Calculated properties

Calculations on a surface Ge atom (bonded to 3 Ge, and to C of the adsorbate; level with the adsorbate-free surface's top heavy atom) beside the adsorbed product of the step Ge-H* + AlMe2(OiPr) → Ge-Me* + AlHMe(OiPr) on H–Ge(100)(2×1) with one Ge–H bond per dimer atom (0.78 nm⁻² coverage) with r²SCAN on r²SCAN+rVV10 geometries (remark: the product may have lower forms) yield a ground-state Bader charge of Ge of 0.40 e and a Bader atomic charge q(Ge) in the core-hole final state, hole charge counted of 0.07 e.
With r²SCAN+rVV10, we obtain for C2H4 precursor or reactant on an unpassivated β-Ga2O3(010) surface (molecularly adsorbed at 0.73 per nm²) (remark: the surface is metastable, as it has a lower form; a bond of the surface opens) a shortest C-Ga bond length between adsorbate and surface of 1.98 Å, a shortest C-O bond length between adsorbate and surface of 1.47 Å, a largest C-C bond length change, adsorbed minus free molecule of 0.200 Å and a largest adsorption-induced change in C-H bond length of 0.015 Å.
With DFT (LDA), we obtain for layered hexagonal GaN alloyed with Sr and Ge (12.5% and 12.5% of the cation sublattice, respectively), flat layers imposed (zero pressure, one Ga36Sr6Ge6N48 SQS) (remark: not checked against measurements) an energy relative to the wurtzite-type (B4) structure of 415.5 meV per formula unit.
With RPBE on r²SCAN geometries, we obtain for iridium diffusion via vacancies in tetragonal molybdenum disilicide (space group I4/mmm) (initial configuration Ir on Si site plus V(Si), ground-state pair has Ir shifted to the Mo site) (remark: not checked against measurements; an upper bound; activation energies built on it missed their lab check) an in-plane migration barrier, (001) plane of 1.18 eV and an upper bound on the 3D migration barrier of 3.33 eV.
Calculations on the titanium–lithium complex (Ti_{Al}–Li_{Al}) in wurtzite aluminum nitride (charge 0, spin 1/2, about Cs symmetry, nucleus: N with 3 Al at 1.82 to 1.84 Å and 1 Li at 1.94 Å, 3.33 Å from the atom with the most spin, mean of 2 alike) with PBEsol on HSE06 geometries yield an isotropic part of the nitrogen-14 hyperfine tensor of 3.53 MHz, a ¹⁴N anisotropic hyperfine constant b (A∥ = a + 2b) of 3.91 MHz and a local spin population from Voronoi analysis of 0.081 electrons.
Calculations on the band of the umbrella of CH3 bonded to C (mixed with the C-C stretch of CH2 bonded to C and Ru; 4 modes per cell) at the reacting site after the step O-H* + Ru(EtCp)(dmpd) → O-Ru(dmpd)* + EtCpH (dmpd = 2,4-dimethylpentadienyl) on OH-terminated α-cristobalite SiO2(101) with 4.9 single Si-OH groups per nm² (computational cell 1.6 nm² in area) with DFT (PBEsol) (remark: not checked against measurements; the product may have lower forms; rough, from few k-points) yield a sum of the two in-plane components of the infrared intensity per cell of 21 km/mol.
Calculations on the titanium–strontium complex (Ti_{Hf}–Sr_{Hf}) in ordered Hf0.5Zr0.5O2 (space group Pc) (polar orthorhombic phase, Hf and Zr in alternate (001) planes, charge -1, spin 1/2, about C1 symmetry, nucleus: Ti with 6 O at 1.77 to 2.22 Å, part of the defect, 3.87 Å from the atom with the most spin) with hybrid DFT (HSE06) (remark: transition-metal guests' couplings missed their lab check; this charge is never the stable one) yield a smallest-magnitude principal value of the ⁴⁷Ti hyperfine tensor of 0.06 MHz, an intermediate-magnitude principal value of the ⁴⁷Ti hyperfine tensor of 0.07 MHz, a principal value of A(⁴⁷Ti) with the largest magnitude of -0.09 MHz and a core-polarization contribution to the ⁴⁷Ti isotropic hyperfine coupling of -0.01 MHz.
Calculations on the etch step *Sn + *OH + HCl(g) → *Sn-Cl + H2O(g) (HCl turning OH into H2O; once the site has reacted with 1 HCl) on bare SnO2 rutile (110) (simulation box with 1.29 nm² in-plane area) with r²SCAN+rVV10 (remark: not checked against measurements; a better way to the gas may need less; sensitive to the slab's thickness) yield a desorption energy of the gas-phase product of 2.27 eV.
Calculations on the band of the rock of CH3 bonded to N (the highest in wavenumber of 4 such; one mode per cell) at the reacting site before the step NMe2* → MeN=CH2* + H* (earlier: NMe2 is adsorbed alone) on bare Mo(110) (1.1 nm² cell) with rev-vdW-DF2 (remark: not checked against measurements) yield an infrared intensity I⊥ (per cell, field perpendicular to the surface plane) of 5.9 km/mol.
Calculations on the reaction Pt(CH3)2(CO)2* → Pt(CH3)2(CO)* + CO* on Si-terminated PtSi(011) (axes b < a < c) precovered with 17.7 Pt per nm² (slab area 1.58 × 10⁻¹⁴ cm² per cell) with r²SCAN+rVV10//rev-vdW-DF2 (remark: the same calculation in rev-vdW-DF2 missed its lab check on clean surfaces' barriers) yield an apparent activation energy relative to the gas-phase reactant of -2.67 eV.
With RPBE//r²SCAN+rVV10, we obtain for the etch step *ZrF2 + *O + HF(g) + H2O(g) → *ZrF2-F + *O-H + H2O(g) (HF splitting its H-F bond over ZrF2 and O, with H2O as the proton's relay) on fluorinated monoclinic ZrO2(001), with 7.5 bridging F per nm² (simulation box with 1.07 nm² in-plane area) (remark: not checked against measurements; no saddle was found; the barrier from the intact adsorbed state is unknown) an overall energy barrier (largest increase from any state to a subsequent one, including desorption) of 0.34 eV.
With hybrid DFT (HSE06), we obtain for the germanium–calcium complex (Ge_{Al}–Ca_{Al}) in alpha-alumina (space group R-3c) (charge +1, spin 1/2, about C1 symmetry, nucleus: Al with 6 O at 1.80 to 2.01 Å, 1.99 Å from the atom with the most spin) (remark: the isotropic part lacks core polarization) a smallest-magnitude principal value of the ²⁷Al hyperfine tensor of -14.1 MHz, an intermediate-magnitude principal value of the ²⁷Al hyperfine tensor of -15.3 MHz and a largest-magnitude principal value of the ²⁷Al hyperfine tensor of -16.4 MHz.
With hybrid DFT (HSE06), we obtain for a Ge dangling bond (backed by two Si and one Ge) with added OH near the interface of SiO2 on relaxed Si0.75Ge0.25(001) (d_int = 0.9 Å (in Si0.75Ge0.25, from interface #1)) (remark: one site in one model; the site was built around H, so may be tight; a lower structure may be missing; not checked against measurements) a passivation energy relative to molecular O2 and H2, EF at Si0.75Ge0.25 mid-gap, negative when exothermic of -3.45 eV and a ΔE_pass for H2O → 1/2 H2 passivation (exothermic < 0), EF at midgap of Si0.75Ge0.25 of -0.84 eV.
With PBEsol on HSE06 geometries, we obtain for the copper–tin complex (Cu_{i}–Sn_{Hf}) in monoclinic hafnium oxide (charge 0, spin 1/2, about C1 symmetry, nucleus: Cu with 3 O at 1.97 to 2.03 Å, 1 Sn at 2.45 Å and 2 Hf at 2.75 Å, part of the defect, 2.45 Å from the atom with the most spin) (remark: transition-metal guests' couplings missed their lab check; this charge is never the stable one; much of the isotropic part may be the PAW potential's error; the orbital term is left out, and may be large) a copper-63 isotropic hyperfine parameter of 258 MHz.
Calculations on the phosphorus–oxygen complex (P_{In}–O_{P}) in ZB indium phosphide (+1 charge state, C_3v configuration) with PBEsol at r²SCAN's lattice (remark: further local modes may be missing) yield an average O–In bond length (3 bonds of the defect O, 64-site supercell, single k-point) of 2.173 Å and an average P–P bond length over 3 bonds to the defect P in a 64-site supercell with one k-point of 2.277 Å.
Calculations on a Ga atom (bonded to 3 O; to 4 O without the defect; 2.06 Å from the defect) at an O vacancy (charge 0; the missing O was bonded to 3 Ga and 1 Zn; nearest metals Ga at 1.6 Å, Ga at 1.7 Å, Ga at 2.1 Å, Zn at 2.4 Å and Ga at 3.1 Å) in non-crystalline Ga-Zn oxide of metal composition Ga:Zn = 1:2 with DFT (r2SCAN) (remark: such values missed their lab check; a learned potential made the glass) yield a gallium-71 quadrupolar coupling C_Q of 42.9 MHz and a ηQ of 0.21.
Calculations on InF2(H2O)–OIn(OH)2(H2O) in aqueous solution (prior to attack on the bond marked by the dash) with ωB97M-V/SMD//B3LYP-D4 yield a bond order (Wiberg) of the In–O linkage to the departing fragment of 0.42, an intrinsic atomic orbital (IAO) charge on the In center of 1.76 e, an IAO atomic charge on the departing O atom of -0.90 e, an E(HOMO) of -10.895 eV and an E_LUMO (possibly a diffuse state) of -0.275 eV.
Calculations on an O atom (neighbours Ga at 1.84 Å (which has 4 O), Ga at 1.90 Å (4 O), In at 2.24 Å (4 O); 3.72 Å from the defect) at an O vacancy holding one H (charge 0; as H on metal; the missing O was bonded to 3 In and 1 Zn; nearest metals Zn at 1.8 Å, In at 1.9 Å, In at 2.3 Å, In at 2.3 Å and Ga at 3.5 Å) in a-InGaZnO4 with LAK on r²SCAN geometries (remark: a learned potential made the glass; it may ionize in a larger cell; this form is never the stable one in HSE06) yield a s-projected atomic spin population (PAW sphere) of 0.007 electrons and an on-site p spin magnetisation within the PAW radius of 0.031 electrons.
With HISS, we obtain for interstitial-type C defect near the boundary of non-crystalline Al2O3 on non-crystalline InGaZn4O7 (5.7 Å into the amorphous InGaZn4O7 from interface 2, bonded to 3 O at charge +4, bonded to 1 In + 2 O at charge +2, Fermi level at the VBM of amorphous InGaZn4O7, against graphite) (remark: one site in one model; not checked against measurements) a defect formation energy in charge state +2 of -3.44 eV.
Calculations on α-PbO2-structured TiO2 with 1 La_Ti and 1 P_Ti substitutions in 16 formula units (most favorable arrangement found, no external stress) with DFT (PBEsol) (remark: the same calculation in r2SCAN+rVV10 missed its lab check; the rutile cell is partly reconstructed; the rutile cell can't hold a distortion that may lower it; the α-PbO2-type cell is partly reconstructed; these methods wrongly put other TiO2 phases below rutile; the α-PbO2-type cell's phonons weren't tested) yield a total energy with respect to the rutile phase of -49.9 meV per formula unit.
Calculations on O diffusion along the Σ3 (111)[1-10] symmetric tilt grain boundary in bcc Ta with RPBE (remark: the same calculation in r2SCAN missed its lab check) yield a [1-10] diffusion activation energy, migration plus any defect formation of 1.69 eV, a [11-2] diffusion activation energy, migration plus any defect formation of 1.69 eV, an activation energy in the easiest direction minus the bulk value of 0.80 eV and a difference between grain-boundary and bulk activation energies plus segregation energy (lowest-barrier direction) of 0.24 eV.
With RPBE on r²SCAN geometries, we obtain for an Hf atom occupying an Ta site in amorphous Ni50Ta50 (mean value over the sites sampled) (remark: not checked against measurements; a learned potential made the glass; only 2 sites gave a value) an E_sub with μ_Hf and μ_Ta set to the bulk elements of 0.03 eV.
Calculations on the reaction In(CH3)3(g) → In(CH3)2* + CH3* (dissociative adsorption; In(CH3)2 goes to the P atom and CH3 to the Ga atom) at two bonded surface atoms (bare Ga and bare P) on bare GaP(110) (simulation box cross-sectional area: 1.25 nm2) with r²SCAN+rVV10 (remark: not checked against measurements) yield a reaction energy relative to the separated reactants of -1.78 eV.
With r²SCAN+rVV10//rev-vdW-DF2, we obtain for the reaction SiH4* → SiH3* + H* on Rh(111) precovered with 1.3 hfac per nm² (1.57 nm² cell, hfac: hexafluoroacetylacetonate) (remark: not checked against measurements; an adsorbed state may be short-lived; only a state on top of the layer, and a chemisorbed one may have been missed; it may split as it lands; the slab's lower magnetic state isn't used) a reaction energy for separately adsorbed reactants and products of -3.20 eV.